{"compound": "Ni", "space_group": "Fm-3m", "system": "Fe on Ni's site", "method": "GGA-PBEsol", "site-projected magnetic moment at the solute, μ_solute [μB]": 2.6, "defect-induced magnetic moment change ΔM [μB]": 1.9}